A sheet of Bi3SbSe2Te4 was studied in LAK (remark: doubtful), where its E_vac − E_VBM equals 5.25 eV. Within DFT (PBEsol), the (11-20) surface of Zn3SSeTe (P3m1) (4.0 Å film) is found to have an E_vac − E_VBM of 5.74 eV.